DFT results

HSE06 hybrid DFT gives the Ga vacancy (VGa) in GaAs (charge -1, spin 1, about C3v symmetry, nucleus: Ga with 4 As at 2.45 to 2.46 Å, 4.86 Å from the atom with the most spin, mean of 3 alike) (remark: probably depends on the cell's size; the isotropic part lacks core polarization) a principal value of A(⁶⁹Ga) closest to zero of -6.38 MHz, a gallium-69 hyperfine parameter along the principal axis of second-strongest coupling of -6.63 MHz and a principal value of A(⁶⁹Ga) with the greatest magnitude of -6.92 MHz.
HSE06 hybrid DFT predicts that a substitutional As impurity at the N site neighboring the Ga vacancy (AsN–VGa) in GaN (charge -2, spin 1/2, about Cs symmetry, nucleus: Ga with 3 N at 1.94 to 1.97 Å and 1 As at 2.37 Å, 2.37 Å from the atom with the most spin) (remark: the isotropic part lacks core polarization) has a principal value of A(⁶⁹Ga) closest to zero of 62.8 MHz, a gallium-69 hyperfine parameter along the principal axis of second-strongest coupling of 63.6 MHz and a principal value of A(⁶⁹Ga) with the greatest magnitude of 94.7 MHz.
HSE06 hybrid DFT gives a substitutional Cu impurity at the Ga site (CuGa) in β-Ga2O3 (charge 0, spin 1, on the Ga site with 6 O at a mean 2.00 Å, about Cs symmetry, nucleus: Ga with 6 O at 1.94 to 2.08 Å, 3.07 Å from the atom with the most spin, mean of 2 alike) (remark: the isotropic part lacks core polarization) a principal value of A(⁶⁹Ga) closest to zero of -13.4 MHz, a gallium-69 hyperfine parameter along the principal axis of second-strongest coupling of -14.0 MHz and a principal value of A(⁶⁹Ga) with the greatest magnitude of -14.4 MHz.
HSE06 hybrid DFT predicts that interstitial N in InGaZnO4 (P2/m) (Ga and Zn ordered in rows, charge +2, spin 1/2, about Cs symmetry, nucleus: Ga with 5 O at 1.83 to 2.09 Å, 2.47 Å from the atom with the most spin) (remark: the isotropic part lacks core polarization) has a principal value of A(⁶⁹Ga) closest to zero of -18.2 MHz, a gallium-69 hyperfine parameter along the principal axis of second-strongest coupling of -18.9 MHz and a principal value of A(⁶⁹Ga) with the greatest magnitude of -20.4 MHz.